Formula, Space group, System, Theory, Remark, Result
WNbS3Se, "P1, no. 1", -, rev-vdW-DF2, -, electronic density of states near the Fermi level (within about 0.4 eV) 0.471 states/eV per atom
Co3Si, P63/mmc, "(0001) surface, 3.9 Å film", DFT (PBE), -, electronic density of states near the Fermi level (within about 0.2 eV) 2.396 states/eV per atom
CdNaSb, "Pnma, no. 62", "(010) slab, 11.8 Å thick", r2SCAN meta-GGA, -, surface formation energy 0.43 J m⁻²
AlYIn2N4, "P3m1, no. 156", "neutral missing N atom (next to 1 Al), biaxially strained by +1.5% in the (0001) plane (ordered-cell indices), supercell of 32 atoms, chemical potentials of the pure elements", DFT (PBE), -, formation energy E_f 3.41 eV
Zr3HfO8, "Pmm2, no. 25", "substitutional P on the O site (site 6 of 6), site fraction 1/16", DFT (PBE), "doubtful: the moment doesn't fit the electron count, so bands are partly filled on this k-mesh", total spin magnetic moment of the cell 0.778 μB; maximum spin magnetic moment on a single atom 0.258 μB
AgCuIn4, I422, -, PET-MAD-S 1.6 (machine-learned potential), -, enthalpy of formation -0.01 eV per atom
VTaO4, "Cmmm, no. 65", -, DFT (PBE), -, electronic density of states near the Fermi level (within about 0.4 eV) 0.444 states/eV per atom; electron spin polarization in an energy window around EF 96.65 %; maximum spin magnetic moment on a single atom 2.051 μB
Zn6TeS2Se3, C2, "(100) surface, 11.9 Å film", Stillinger-Weber (force field), -, surface formation energy 1.00 J m⁻²
CdMg3O4, "C2/m, no. 12", "(010) slab, 4.6 Å thick", SevenNet-0 (machine-learned potential), -, surface formation energy 1.87 J m⁻²
ScGaO3, C2/m, -, DFT (PBEsol), doubtful, hole effective mass (harmonic mean over directions) 1.367 mₑ
MoW3S8, "Cm, no. 8", "2D sheet, N = 2 layers", PBE+D3(BJ), -, hole effective mass (harmonic mean over directions) 0.910 mₑ
NbTa3Se8, -, 2D sheet, SevenNet-0 (machine-learned potential), doubtful: the cell and its end members may not have kept one structure, mixing enthalpy ΔH_mix with respect to TaSe2 and NbSe2 in the same 2D structure -2.109 meV per atom
Hg4Te3S, "P-43m, no. 215", -, Stillinger-Weber (force field), -, G_VRH 15.90 GPa; Young's modulus E in the Hill approximation 42.90 GPa; highest phonon frequency at q = 0 for the cell used in the calculation 321.1 cm-1; energy relative to the composition-weighted average of HgTe and HgS in their F-43m forms 15.33 meV per atom; Hill-averaged Poisson ratio 0.349; polycrystalline P-wave velocity 2.915 km/s
Hf3Se5Te, -, sheet, DFT (PBEsol), -, ionization potential (IP) 5.16 eV
marcasite-type FeP2, -, "(010) slab, 14.1 Å thick", r2SCAN meta-GGA, doubtful, average nearest-neighbor distance ⟨dNN⟩ 2.208 angstrom; slab thickness between the outermost nuclei 12.85 angstrom; minimum distance between any two atoms 2.130 angstrom
Rb4HCl3, "P4/mmm, no. 123", "(110) slab, 16.2 Å thick", PBE0@PBE, -, calculated band-gap energy 4.51 eV